Crystal & Symmetry & System & Functional & Remark & Energy of substitution [eV] \\
\hline
trirutile-type MgBi$_{2}$O$_{6}$ & - & Ga on the Mg site, 1 in every 4 substituted & DFT-HSE06 & doubtful: it includes the strain energy of another functional's geometry & 1.21 \\
In2 Sn1 Zr5 & I4/mcm & Pb on the In site, 1 in every 8 substituted & DFT-r2SCAN & - & -0.13 \\
pyrochlore Tl$_{2}$Pt$_{2}$O$_{7}$ & - & Cd on the Tl site, 1 in every 8 substituted & MACE-MPA-0 (machine-learned potential) & - & -0.74 \\
Si5 Yb3 & P31m & Sn on the Si site (3-fold site), 1 in every 15 substituted & PET-OMat-S (machine-learned potential) & - & 0.59 \\
Au1 Rb1 Te1 & P6$_{3}$/mmc & Ba on the Rb site, 1 in every 8 substituted & PET-OMat-S (machine-learned potential) & - & -1.12 \\
A7 Sb & - & substitutional Ti atom, 1 in every 32 substituted & PET-OMat-S (machine-learned potential) & - & 0.76 \\
Ge3 Nb2 Ti3 & P6$_{3}$/mcm & vanadium on the Ti site, 1 in every 12 substituted & DFT-HSE06 & doubtful: it includes the strain energy of another functional's geometry & 0.53 \\
HfVS4 & P-3m1 & Sb substituting for Hf, 1 in 6 & DFT-r2SCAN & doubtful: it includes the strain energy of another functional's geometry & 5.42 \\
Hg3 Mg1 S4 & P$\bar{4}$3m & Cu on the Mg site, 1 in every 4 substituted & DFT-HSE06 & - & 3.46 \\
Ba2 Ca1 Se4 Sn1 & P2/m & Ag on the Sn site, 1 in every 4 substituted & DFT-r2SCAN & - & 1.29 \\
VIr2Al8 & Immm & Ge substituting for Al (next to 7 Al, 3 Ir and 1 V), 1 in 32 & DFT-HSE06 & - & 0.77 \\
Ba1 Ga1 Mg1 & P4/nmm & In on the Mg site, 1 in every 8 substituted & PET-OMat-S (machine-learned potential) & - & -0.60 \\
Al1 Co4 Ge1 Mn2 & R$\bar{3}$m & Fe on the Mn site, 1 in every 8 substituted & DFT-r2SCAN & - & -0.05 \\
Ag1 Pd3 Se6 & R3 & Br on the Se site (site 1 of 2), 1 in every 24 substituted & PET-OMAD-S (machine-learned potential) & - & -0.20 \\
B1 Mn1 & I4$_{1}$/amd & vanadium on the Mn site, 1 in every 16 substituted & DFT-r2SCAN & - & -0.38 \\
Al7 Ca1 Ni5 & C2 & Ga on the Al site (next to 6 Al and 4 Ni), 1 in every 14 substituted & r2SCAN+rVV10 & - & 0.11 \\
As3 Ga5 In2 P4 & Cm & Sn on the Ga site (site 2 of 5), 1 in every 10 substituted & PET-MAD-S 1.6 (machine-learned potential) & - & 0.97 \\
Ag2 Ge1 S3 & Cmc2$_{1}$ & Se on the S site (next to 1 Ge), 1 in every 24 substituted & rMS-RPBEl & doubtful: it includes the strain energy of another functional's geometry & 0.07 \\
In2 O7 Si2 & Fd$\bar{3}$m & Nb on the Si site, 1 in every 8 substituted & DFT-HSE06 & - & 1.87 \\
Cu1 Pt7 & Fm$\bar{3}$m & In on the Cu site, 1 in every 4 substituted & DFT (LDA) & doubtful: it includes the strain energy of another functional's geometry & -1.15 \\
Pd20 Te7 & R$\bar{3}$ & Mn on the Pd site (site 3 of 4), 1 in every 20 substituted & vdW-DF-cx & doubtful: it includes the strain energy of another functional's geometry & 0.49 \\
La2Au4CuGa3 & P-4m2 & Ni substituting for Au (site 2 of 3), 1 in 16 & DFT-r2SCAN & doubtful: it includes the strain energy of another functional's geometry & 0.54 \\
C2 Ge1 Hf4 P1 & P$\bar{6}$m2 & B on the C site, 1 in every 8 substituted & DFT-HSE06 & - & 0.81 \\
Hf2 Nb1 Pd9 & P4/mmm & Mo on the Hf site, 1 in every 4 substituted & r2SCAN+rVV10 & - & 3.19 \\